r²SCAN ΔSCF on r²SCAN+rVV10 geometries run on bare Si0.5Ge0.5(100), with buckled dimers (p(2×2)), Ga atom (in C2H6Ga; bonded to 2 C, and to Ge of the surface) of reacted GaMe3 (split into C2H6Ga (on Ge) and CH3 (on Si)), coverage 0.82 per nm² (remark: not checked against measurements; one random arrangement of the alloy; other products may be lower) finished: Ga 2p3/2 BE shift vs. Ga with 3 C neighbors in gaseous Me3Ga = -1.11 eV, initial-state part of the Ga 2p3/2 shift relative to Ga bonded to 3 C in gaseous GaMe3 = 1.28 eV, final-state (screening) contribution to the Ga 2p3/2 core-level shift relative to Ga bonded to 3 C in gaseous GaMe3 = -2.39 eV
a mean-field microkinetic model on RPBE//rev-vdW-DF2 (worse than guessing on published processes) run on thermal atomic layer deposition of rhodium on Rh(100) with (EtCp)Rh(CHD) followed by O2 and then H2, doses: 10 Pa for 2 s then 100 Pa for 10 s then 100 Pa for 10 s, with 5 s purges, chd: 1,3-cyclohexadiene (remark: this model missed its lab check; the model has no sink for the precursor's carbon, so any that stays limits growth; saturation is unsure, as dense layers rebuild the surface; etching; that may be false, as this functional puts deposition too far uphill; the outcome rests on a by-product's vapour pressure, which is very unsure; etching may be this functional's error) finished: net Rh gain per ALD cycle at a substrate temperature of 400 °C = -2.2 atoms/nm²
r²SCAN + T-matrix and Boltzmann transport run on wurtzite gallium nitride in P63mc, Au atom occupying a Ga lattice site, charge state -2, free-carrier scattering neglected, defect concentration 1 × 10²⁰ cm⁻³, directionally averaged (remark: this method missed its lab check on dopants that give free carriers; the defect's scattering is probably a little low) finished: κL (300 K, defect IFC perturbation only) = 92.0 W/m·K
DFT-HSE06 run on hafnon (hafnium silicate), N atom occupying an O lattice site next to a Ti atom occupying a Hf lattice site, charge 0, spin 1/2, about Cs symmetry, nucleus: O with 1 Si at 1.63 Å and 2 Hf at 2.11 to 2.28 Å, 2.86 Å from the atom with the most spin, mean of 2 alike (remark: the sign means little, as η is near 1) finished: ¹⁷O quadrupolar coupling constant CQ = 2.77 MHz, ηQ = 0.99
HSE06 on r²SCAN+rVV10 geometries run on α-In2Se3-type Ga2SSe2 monolayer ordered Se-Ga-S-Ga-Se upward, optimized from a polar initial structure, lower metal tetrahedrally and upper metal octahedrally coordinated (remark: not checked against measurements) finished: theoretical bandgap energy = 2.24 eV
rev-vdW-DF2 run on H2O2(ads) on Ir(111) precovered with cyclopentadienyl (Cp) groups at 1.9 per nm², cell cross-section 1.61 nm^2 (remark: this method missed its lab check on clean surfaces; the layer has a lower arrangement that the search missed) finished: ΔE_ads (negative for stable adsorption) = -0.68 eV
transition-state theory on RPBE run on lone Pt adatom at a step of Ni(100) whose edge runs along a close-packed row (remark: the same calculation in r2SCAN+rVV10 missed its lab check on barriers; the search for paths was incomplete; a saddle lies slightly off the traced path) finished: hopping rate per path for step descent at 25 °C = 3.3e-08 s⁻¹, hopping rate per path for step descent at 100 °C = 0.00032 s⁻¹, hopping rate per path for step descent at 250 °C = 11 s⁻¹, hopping rate per path for step descent at 400 °C = 3700 s⁻¹
DFT-PBEsol run on polar orthorhombic (Pca21) Hf0.75Zr0.25O2 with Y on 12.5% of the cation sites and compensating vacancies on 3.12% of the O sites, stress-free, single Hf21Zr7Y4O62 special quasirandom structure, collective polarization reversal through the Pbcm intermediate with oxygen crossing the cation planes (remark: not checked against measurements) finished: polarization switching barrier = 170.4 meV per formula unit, energy offset of the reversed-polarization state from the starting state, without dopant migration = 18.9 meV per formula unit, Ps along c (ΔP/2) = 70.2 μC cm⁻²
r²SCAN+rVV10 run on a free-standing (101) film of 8 cation layers cut from polar orthorhombic (Pca21) Hf0.5Zr0.5O2, polar axis c, Hf and Zr in alternate planes, at +1.5% biaxial strain, with 1 × (OH⁻ added on the positive face and H⁺ added on the negative face) per 38 Å² cell (remark: not checked against measurements) finished: average bond distance in metal layer 1 counting from the positively polarised surface = 2.091 Å, average bond distance in metal layer 2 counting from the positively polarised surface = 2.126 Å, average bond distance in metal layer 3 counting from the positively polarised surface = 2.147 Å, average bond distance in metal layer 4 counting from the positively polarised surface = 2.147 Å, average bond distance in metal layer 5 counting from the positively polarised surface = 2.149 Å, average bond distance in metal layer 6 counting from the positively polarised surface = 2.146 Å
RPBE on r²SCAN+rVV10 geometries run on tetragonal P4mm PbTiO3 (001) grown on a SrO-terminated SrRuO3(001) bottom electrode and capped with an Ir(001) top electrode, in short circuit, 17 cation planes ending in TiO2, cubic perovskite SrRuO3 and fcc Ir electrodes coherently matched to the film, abrupt single-domain model, P pointing from the top interface toward the bottom (remark: not checked against measurements; carriers spilled into the film in r2SCAN+rVV10, so barriers and fields reflect a pinned band edge, not the interface) finished: electric field across the film thickness (negative when opposing the polarisation) = -2.4 MV/cm
RPBE//rev-vdW-DF2 run on Al(N(CH3)2)2(acac) adsorbed on Al-terminated Ni2Al3(10-11), acac: acetylacetonate (remark: the same calculation in rev-vdW-DF2 missed its lab check on binding energies) finished: ΔG_ads (harmonic approximation, 200 °C, 10 Pa) = 0.53 eV, ΔG_ads (harmonic approximation, 300 °C, 10 Pa) = 0.89 eV, ΔG_ads (harmonic approximation, 400 °C, 10 Pa) = 1.25 eV
PBEsol on HSE06 geometries run on 4H-silicon carbide, P atom occupying a Si lattice site next to a Ti atom occupying a Si lattice site, 4H polytype, charge 0, spin 1/2, on the quasi-cubic site of Si and the quasi-cubic site of Si, about C1 symmetry, nucleus: Si with 4 C at 1.84 to 1.89 Å, 3.09 Å from the atom with the most spin finished: Voronoi spin population of the atom = 0.018 electrons
DFT-HSE06 run on zirconium silicate in I41/amd, Bi atom occupying a Si lattice site (remark: spin-orbit coupling matters here, and is left out; the host's gap may be too narrow; this method missed its lab check) finished: transition level ε(0/+1) measured from the VBM = 2.60 eV, donor ionization energy (0/+1) = 3.86 eV, acceptor ionization energy (−1/0) = 2.87 eV, transition level ε(−1/0) measured down from the CBM = 3.58 eV
PBEsol on r²SCAN geometries run on Ti2AlN in P63/mmc, vacancy-assisted La migration, substitutional on the Al site, paired with V_Al (remark: not checked against measurements) finished: solute–vacancy binding energy (positive = attractive) = 1.05 eV
DFT-r2SCAN run on non-crystalline In-Ga oxide of metal composition In:Ga = 2:1, O atom (bonded to 2 In and 1 Ga; 2.65 Å from the defect) at interstitial H (charge -1; as H on metal; nearest metals In at 1.9 Å, In at 1.9 Å, Ga at 2.3 Å, In at 3.2 Å and Ga at 3.3 Å) (remark: such values missed their lab check; a learned potential made the glass; usually not the lowest form at this charge) finished: C_Q(¹⁷O) = 3.93 MHz, asymmetry parameter η of the electric field gradient tensor = 0.53
HISS run on disilicon dinitride oxide in Cmc21, C atom occupying a N lattice site, overall spin moment 1 μB when the defect charge is 0, 0 μB when it is -1 (remark: this method missed its lab check) finished: acceptor ionization energy (−1/0) = 3.27 eV, transition level ε(−1/0) measured down from the CBM = 4.16 eV
HSE06 ΔSCF on r²SCAN+rVV10 geometries run on hydroxylated wurtzite ZnO(0001), with 5.6 bridging OH per nm², C atom (bonded to O and 2 C) of intact adsorbed hexafluoroacetylacetone (enol), coverage 0.92 per nm² (remark: its lab check passed, but had no case like this; the slab has an unscreened polarization field; the slab's own field lowers the top's lines by roughly 0.2 eV against the substrate's; a bond of the surface opens) finished: C 1s core-level binding energy (CLBE, from the surface's pre-adsorption vacuum level, aligned to one measured peak) = 289.89 eV
r²SCAN+rVV10 run on gallium- and antimony-doped TiO2 anatase (1 Ga and 1 Sb in place of titanium in 16 formula units), unstressed, most stable arrangement identified, Pm space group (remark: not checked against measurements) finished: shortest unit-cell edge = 3.779 Å, intermediate unit-cell dimension = 3.789 Å, max(a, b, c) = 9.574 Å, V per formula unit = 34.27 Å3, Δr_max from ideal atomic positions = 0.10 Å
optB88-vdW on rev-vdW-DF2 geometries run on bare tetragonal SrTiO3(001), SrO-ended, ordered monolayer of the phosphonic acid C6H7O3P (R-PO(OH)2 → RPO3H* + H*, R = phenyl, H* on a surface anion), coverage 4.95 molecules nm⁻², 3 per surface cell (remark: not checked against measurements) finished: reaction energy per molecule relative to the uncoated surface and gas-phase molecules (negative = favorable) = -3.24 eV
transition-state theory on RPBE//r²SCAN+rVV10 run on H-covered Ge(001)-2×1, reaction Si2H6(g) + H* → SiH3* + SiH4(g) (exchange with a surface group; the molecule's Si atom gives one of its own H atoms to the leaving group, and takes the surface's) at a surface Sn atom next to Ge, 2.56 nm² cell (remark: not checked against measurements) finished: log10 of the rate in s⁻¹ per unoccupied site for gas-phase reactant at 1 Torr crossing the barrier at 300 °C = -14.4, log10 of the rate in s⁻¹ per unoccupied site for gas-phase reactant at 1 Torr crossing the barrier at 400 °C = -11.9, log10 of the rate in s⁻¹ per unoccupied site for gas-phase reactant at 1 Torr crossing the barrier at 500 °C = -10.0
HSE06 ΔSCF on r²SCAN+rVV10 geometries run on amorphous InGaZnO4 with 6.9 OH per nm², surface Ga atom (bonded to 4 O, and to N of the adsorbate; 1.1 Å below the adsorbate-free surface's top heavy atom) beside the adsorbed product of the step O-Ga(NMe2)2* + H2O → O-Ga(NMe2)(OH)* + HNMe2 (earlier: Ga(NMe2)3 monomer binds at O-H and loses NMe2 as HNMe2), coverage 0.86 per nm² (remark: its lab check passed, but had no case like this; one small patch, and a learned potential made the glass; the surface is metastable, as it has a lower form; the product may have lower forms) finished: XPS chemical shift of Ga 2p3/2 from the substrate component = 0.30 eV
r²SCAN+rVV10 run on (2×1) O/W(110) surface (1/2 ML O in 3-fold hollows) with an additional 10.6 adsorbed Cl per nm², removal of one surface atom as WOCl4(g), 1.13 nm^2 surface supercell (remark: not checked against measurements; a rebuilt layer, which a real surface needn't reach; an upper bound) finished: lowest removal energy found among the sites, with any ligands supplied by the surface = 4.03 eV
DD-PBE0 on HSE06 geometries run on cubic yttrium oxide in Ia-3, Cu atom occupying an Y lattice site, charge 0, spin 1, on the Y site with 6 O at a mean 2.28 Å, about S6 symmetry, nucleus: Cu with 6 O at 2.13 Å, part of the defect and with the most spin (remark: not checked against measurements) finished: ⁶³Cu quadrupole coupling constant CQ = 8.01 MHz
PBEsol on r²SCAN geometries run on Si(100)-(2×1):Br with one Br per dimer Si atom, one impact of a neutral 25 eV Cl atom, normal incidence, b(Br) = 0.93 Å and b(Si) = 0.70 Å, with Br 2.1 Å above the top and Si at it, Ts = 0 K (remark: not checked against measurements; one trajectory, not a mean) finished: energy of the relaxed slab containing the Cl, plus the ejecta at rest, minus that of the untouched slab and the free projectile = 2.54 eV